## triclinic CoZn3Te4O12 (space group P-1)
r²SCAN results
remark: doubtful
harmonic mean of the directional hole effective masses: 6.077 m0

## orthorhombic Cu2SrO3 (space group Cmmm), point defect Ni_{Cu}, 1 in every 12 substituted
r²SCAN results
remark: doubtful
electronic density of states near the Fermi level (within about 0.4 eV): 0.210 states/eV per atom
net magnetic moment of the simulation cell (spin only): 0.899 Bohr magnetons
largest single-site spin moment (m_max): 0.506 Bohr magnetons

## Ag3Al7 (space group C2/m), (110) surface, 5.8 Å film
r²SCAN results
remark: doubtful
electronic density of states near the Fermi level (within about 0.2 eV): 0.288 states/eV per atom

## orthorhombic IrSrSi2Ge (space group Fmm2)
DFT-LDA results
electronic density of states near the Fermi level (within about 0.4 eV): 0.373 states/eV per atom